Mo native oxide, modeled as a-MoO3 with 4.1 OH/nm², bis(ethylcyclopentadienyl)ruthenium adsorbed on a full inhibitor layer of butanethiol (bound by BuSH + OH* → C4H9S* + H2O; 4.1 per nm²), 1.46 nm² periodic slab model; r2SCAN+rVV10 (remark: one patch of a glass that a learned potential made); min. d(H···H) between adsorbate and inhibitor 2.14 Å; precursor Ru height relative to the top of the undisturbed layer (highest heavy atom) 0.4 Å; total Bader charge of the adsorbed molecule 0.01 e
bare WC(0001), ending in W, reaction [C4H12NSi]* + Hf(NMe2)4 → NMe2* + [C4H12NSi]Hf(NMe2)3* (Hf(NMe2)4 = tetrakis(dimethylamido)hafnium) at a full inhibitor layer of (dimethylamino)trimethylsilane (bound by SiMe3(NMe2) → SiC4H12N* + CH3*; 1.1 per nm²), 0.88 nm² cell; rev-vdW-DF2//r2SCAN+rVV10 (remark: not checked against measurements; from a constrained structure, not a true saddle); ETS − E(separated reactants) 2.57 eV; activation energy Ea referenced to the adsorbed state 3.46 eV
Ru(10-10) (clean surface), MoCl5 adsorbed on a full inhibitor layer of (dimethylamino)trimethylsilane (bound by SiMe3(NMe2) → SiC5H14N* + ½ H2; 2.2 per nm²), less one molecule per cell,, 0.92 nm² periodic slab model; rev-vdW-DF2//r2SCAN+rVV10 (remark: not checked against measurements; its electronic state is in doubt; r2SCAN+rVV10's magnetism here may be an artefact; the inhibitors move aside, over an unknown barrier); E_ads of the molecule (negative = bound) -6.00 eV
W(110) (clean surface), Mo(C6H6)2 adsorbed on a full inhibitor layer of aniline (bound by aniline → C6H6N* + ½ H2; 2.7 per nm²), less one molecule per cell,, 1.48 nm² periodic slab model; transition-state theory on rev-vdW-DF2//r2SCAN+rVV10 (remark: not checked against measurements; a structure isn't fully relaxed; with estimated vibrations); Arrhenius desorption activation energy of the intact molecule at 250 °C 1.07 eV; log10 of the rate coefficient for molecular desorption in s⁻¹ at 150 °C 4.7; log10 of the rate coefficient for molecular desorption in s⁻¹ at 250 °C 7.2; log10 of the rate coefficient for molecular desorption in s⁻¹ at 350 °C 8.9
a-Si3N4 surface bearing 4.3 NH2 groups and 4.3 NH groups per nm², MoCl5 adsorbed on a full inhibitor layer of butyltrihydroxysilane (bound by Si(nBu)(OH)3 + NH2* → SiC4H11O3* + NH3; 3.4 per nm²), 1.16 nm² periodic slab model; r2SCAN+rVV10 (remark: not checked against measurements; its electronic state is in doubt; one patch of a glass that a learned potential made; the slab has a lower form); E_ads of the molecule (negative = bound) -0.59 eV
hydroxylated (-111) surface of monoclinic HfO2 with terminal and bridging OH coverages of 2.3 and 2.3 nm⁻², respectively, reaction O-H* + MoO2Cl2 → O-MoO2Cl* + HCl at a full inhibitor layer of (dimethylamino)trimethylsilane (bound by SiMe3(NMe2) + H* → SiC3H9* + C2H7N; 3.1 per nm²), less one molecule per cell,, at a gas pressure of 10 Pa, in a 1.31 nm² simulation cell; transition-state theory on rev-vdW-DF2//r2SCAN+rVV10 (remark: not checked against measurements; a lower path may exist; from a constrained structure, not a true saddle; the reference layer relaxed to a lower form; the top may be a constrained point on the way into the layer; with estimated vibrations); activation energy for reaction out of the adsorbed state from the Arrhenius equation at 400 °C 1.53 eV; log10 of the first-order rate constant for reaction of the adsorbed species, in s⁻¹, at 400 °C 1.3; log10 of the back-reaction rate constant in s⁻¹ at 400 °C 6.8; log10 of the reactive sticking coefficient at 400 °C -5.2
clean (100) surface of TiN, reaction Si2Cl6 → Si(SiCl3)Cl2* + Cl* at a full inhibitor layer of butanethiol (bound by BuSH → C4H9S* + ½ H2; 5.6 per nm²), at a gas pressure of 10 Pa, in a 1.78 nm² simulation cell; transition-state theory on rev-vdW-DF2//r2SCAN+rVV10 (remark: not checked against measurements; from a constrained structure, not a true saddle; the reference layer relaxed to a lower form; with estimated vibrations); log10 of the first-order rate constant for reaction of the adsorbed species, in s⁻¹, at 400 °C -16.5
amorphous Al2O3 surface with an OH density of 7.2 nm⁻², reaction O-H* + SiMe2Cl2 → O-SiMe2Cl* + HCl (SiMe2Cl2 = dichlorodimethylsilane), at a gas pressure of 10 Pa, in a 1.11 nm² simulation cell; transition-state theory on rev-vdW-DF2//r2SCAN+rVV10 (remark: this method missed its lab check on sticking probabilities; a lower path may exist; an adduct forms first, over the path's highest saddle; one patch of a glass that a learned potential made; the adsorbed product is no minimum; the slab has a lower form); log10 of the net turnover frequency in s⁻¹ at 150 °C, neglecting competing reactions -0.4; log10 of the net turnover frequency in s⁻¹ at 250 °C, neglecting competing reactions -0.5; log10 of the net turnover frequency in s⁻¹ at 350 °C, neglecting competing reactions -0.6; log10 of the net turnover frequency in s⁻¹ at 450 °C, neglecting competing reactions -0.7
disordered RuO2 adlayer on Ru(0001) with surface OH coverage of 3.8 per nm² (model of native RuOx on Ru), reaction [C4H11O3P]* + Ru(tmm)(CO)3 → [C4H11O3P]Ru(tmm)(CO)2* + CO (Ru(tmm)(CO)3 = tricarbonyl(trimethylenemethane)ruthenium) at a full inhibitor layer of butylphosphonic acid (bound by BuPO3H2 + OH* → PC4H10O3* + H2O; 3.8 per nm²), at a gas pressure of 10 Pa, in a 1.57 nm² simulation cell; transition-state theory on optB88-vdW//r2SCAN+rVV10 (remark: not checked against measurements; its electronic state is in doubt; one patch of a glass that a learned potential made; with estimated vibrations); log10 of the net turnover frequency in s⁻¹ at 150 °C, neglecting competing reactions -13.6; log10 of the net turnover frequency in s⁻¹ at 250 °C, neglecting competing reactions -11.2; log10 of the net turnover frequency in s⁻¹ at 350 °C, neglecting competing reactions -9.5
Cu(110) (clean surface), MoCl5 adsorbed on a full inhibitor layer of aniline (bound by aniline → C6H6N* + ½ H2; 3.7 per nm²), 1.08 nm² periodic slab model; transition-state theory on r2SCAN+rVV10 (remark: not checked against measurements; each molecule is taken to wait as the bound ion; it binds more strongly between the inhibitors; the adsorbed precursor is ionized, so this holds only at about one per cell; with estimated vibrations); Arrhenius desorption activation energy of the intact molecule at 400 °C 1.41 eV; base-10 logarithm of the Arrhenius A factor for non-dissociative desorption in s⁻¹ at 400 °C 16.8; log10 of the rate coefficient for molecular desorption in s⁻¹ at 250 °C 3.2; log10 of the rate coefficient for molecular desorption in s⁻¹ at 400 °C 6.3; log10 of the rate coefficient for molecular desorption in s⁻¹ at 550 °C 8.2
2×1 reconstruction of the Si0.5Ge0.5 (100) surface terminated with one hydrogen per dimerized atom, reaction Ge-H* + RuCp2 → Ge-Ru(C5H5)* + CpH (RuCp2 = bis(cyclopentadienyl)ruthenium), at a gas pressure of 10 Pa, in a 1.22 nm² simulation cell; transition-state theory on rev-vdW-DF2//r2SCAN+rVV10 (remark: this method missed its lab check on sticking probabilities; one random arrangement of the alloy; with estimated vibrations); log10 of the first-order rate constant for reaction of the adsorbed species, in s⁻¹, at 250 °C -2.6
bare Mo(110), reaction MoF6 → MoF5* + F* at a full inhibitor layer of acetylacetone (enol) (bound by Hacac → C5H7O2* + ½ H2; 3.3 per nm²), 1.54 nm² cell; optB88-vdW//r2SCAN+rVV10 (remark: not checked against measurements; a product has no bond to the surface, and might desorb); E(adsorbed products) − E(separated reactants) -1.38 eV
H–Si(110) (every top-layer Si singly H-terminated), reaction Si-H* + Hf(MeCp)2Me(OMe) → Si-Hf(MeCp)2Me* + MeOH (Hf(MeCp)2Me(OMe) = methoxo(methyl)bis(methylcyclopentadienyl)hafnium), at a gas pressure of 10 Pa, in a 1.25 nm² simulation cell; transition-state theory on ωB97M-V//r2SCAN+rVV10 (remark: r2SCAN+rVV10 missed its lab check on sticking probabilities; a lower path may exist; the saddle may be that of another motion; with estimated vibrations); log10 of the first-order rate constant for reaction of the adsorbed species, in s⁻¹, at 250 °C -10.0
monoclinic ZrO2(-111), hydroxylated (4.5 bridging OH per nm²), (1,3-cyclohexadiene)(p-cymene)ruthenium adsorbed, 1.33 nm² periodic slab model; rev-vdW-DF2//r2SCAN+rVV10 (remark: not checked against measurements); E_ads of the molecule (negative = bound) -0.95 eV
unpassivated, adsorbate-free p(2x2) Ge(100) with asymmetric surface dimers, reaction Ge2H6 → GeH3* + GeH3*, 1.28 nm² periodic slab model; r2SCAN+rVV10 (remark: not checked against measurements); E(adsorbed products) − E(separated reactants) -1.98 eV
non-crystalline Ta2O5 (OH coverage 4.7 nm⁻²) carrying the adduct of O-H* + Mo(C6H6)2 → O-Mo(C6H6)(C6H6·H)*, H2 adsorbed, 1.27 nm² periodic slab model; transition-state theory on r2SCAN+rVV10 (remark: not checked against measurements; one patch of a glass that a learned potential made; the slab has a lower form); base-10 logarithm of the Arrhenius A factor for non-dissociative desorption in s⁻¹ at 250 °C 12.5; log10 of the rate coefficient for molecular desorption in s⁻¹ at 150 °C 12.7; log10 of the rate coefficient for molecular desorption in s⁻¹ at 250 °C 12.7; log10 of the rate coefficient for molecular desorption in s⁻¹ at 350 °C 12.7; log10 of the rate coefficient for molecular desorption in s⁻¹ at 450 °C 12.6
bare cubic TaN(100), distorted, MoO2Cl2 adsorbed on a full inhibitor layer of bis(dimethylamino)dimethylsilane (bound by SiMe2(NMe2)2 → SiC4H12N* + C2H6N*; 1.3 per nm²), less one molecule per cell,, 1.54 nm² cell; transition-state theory on rev-vdW-DF2//r2SCAN+rVV10 (remark: not checked against measurements; its electronic state is in doubt; the ideal slab's distortion is peculiar to this cell; with estimated vibrations); Arrhenius desorption activation energy of the intact molecule at 400 °C 5.88 eV; log10 of the rate coefficient for molecular desorption in s⁻¹ at 250 °C -36.9; log10 of the rate coefficient for molecular desorption in s⁻¹ at 400 °C -24.2; log10 of the rate coefficient for molecular desorption in s⁻¹ at 550 °C -16.2
methylated amorphous SiO2 (a model of SiOCH), with 2.8 Si-CH3 and 1.4 OH per nm², reaction O-H* + Mn(EtCp)2 → O-Mn(EtCp)* + EtCpH (Mn(EtCp)2 = bis(ethylcyclopentadienyl)manganese), 1.45 nm² cell; HSE06-D3(BJ)//r2SCAN+rVV10 (remark: not checked against measurements; one patch of a glass that a learned potential made; the slab may have a lower form); ΔE_des (gaseous product) 0.93 eV
Ir(111) (clean surface), full inhibitor layer of (dimethylamino)trimethylsilane (bound by SiMe3(NMe2) → SiC5H14N* + ½ H2), 1.59 nm² surface unit cell, packing density 1.9 molecules/nm²; r2SCAN+rVV10; largest pinhole diameter after desorption of the least strongly bound molecule 7.8 Å; fractional surface coverage by the molecules' van der Waals spheres 0.81; maximum gap diameter, d_max 1.9 Å; mean z_top of the molecules above the surface 5.5 Å
Cu2O(100) with 5.6 bridging OH per nm² (a model of copper's native oxide), carrying the product of O-H* + CoCp2 → O-Co(C5H5)* + CpH, reaction Co(C5H5)* + H2 → CoH(C5H5)* + H* (with that H on an atom that held the fragment), at a gas pressure of 10 Pa, in a 1.43 nm² simulation cell; transition-state theory on optB88-vdW//r2SCAN+rVV10 (remark: not checked against measurements; a bond of the adsorbed molecule is much longer than in the gas; a spin crossing wasn't calculated; the precursor's own reaction is doubtful; the product can fall back, so it assumes a further step that takes 1 s); log10 of the net turnover frequency in s⁻¹ at 150 °C, neglecting competing reactions -3.9; log10 of the net turnover frequency in s⁻¹ at 250 °C, neglecting competing reactions -4.5; log10 of the net turnover frequency in s⁻¹ at 350 °C, neglecting competing reactions -5.4; log10 of the net turnover frequency in s⁻¹ at 450 °C, neglecting competing reactions -6.1
bare Mo(110) versus hydroxylated rutile SnO2(110), with 4.7 terminal OH and 4.7 bridging OH per nm², initial uptake of MoCl5 with no inhibitor, precursor supplied at 10 Pa; transition-state theory on optB88-vdW//r2SCAN+rVV10 (no better than guessing on published processes) (remark: r2SCAN+rVV10 missed its lab check on sticking probabilities; first steps on ideal surfaces, not a film's selectivity; this approach missed its lab check on selectivity; uptake on Mo(110) may be too high); base-10 logarithm of the uptake rate on Mo(110) relative to SnO2 at 250 °C 0.0; base-10 logarithm of the uptake rate on Mo(110) relative to SnO2 at 400 °C 0.0; base-10 logarithm of the uptake rate on Mo(110) relative to SnO2 at 550 °C 0.0
bare Co(0001), bis(cyclopentadienyl)cobalt adsorbed on a full inhibitor layer of acetic acid (bound by AcOH → C2H3O2* + ½ H2; 6.8 per nm²), less one molecule per cell,, 1.47 nm² cell, gas at 10 Pa; transition-state theory on r2SCAN+rVV10 (remark: not checked against measurements; its electronic state is in doubt; the inhibitors move aside, over an unknown barrier; with estimated vibrations); base-10 logarithm of the equilibrium fractional coverage of the intact adsorbate at 250 °C, without reactions -8.3
rutile SnO2(110), hydroxylated (terminal OH: 4.7 nm⁻², bridging OH: 4.7 nm⁻²), MoF6 adsorbed, 1.29 nm² periodic slab model; transition-state theory on ωB97M-V//r2SCAN+rVV10 (remark: not checked against measurements; includes a surface proton's move; sensitive to the slab's thickness); Arrhenius desorption activation energy of the intact molecule at 250 °C 1.23 eV; log10 of the rate coefficient for molecular desorption in s⁻¹ at 150 °C 2.8; log10 of the rate coefficient for molecular desorption in s⁻¹ at 250 °C 5.6; log10 of the rate coefficient for molecular desorption in s⁻¹ at 350 °C 7.5; log10 of the rate coefficient for molecular desorption in s⁻¹ at 450 °C 8.8
amorphous WO3 with 4.1 OH per nm² (a model of tungsten's native oxide), carrying the product of O-H* + Mo(NtBu)2(NMe2)2 → O-Mo(NtBu)2(NMe2)* + HNMe2, reaction Mo(NtBu)2(NMe2)* + H2 → MoH(NtBu)(NHtBu)(NMe2)*, 1.46 nm² periodic slab model; rev-vdW-DF2//r2SCAN+rVV10 (remark: not checked against measurements; one patch of a glass that a learned potential made; the precursor's own reaction is doubtful); activation energy Ea referenced to the adsorbed state 1.59 eV; ETS − E(separated reactants) 1.49 eV; E(adsorbed products) − E(separated reactants) -0.10 eV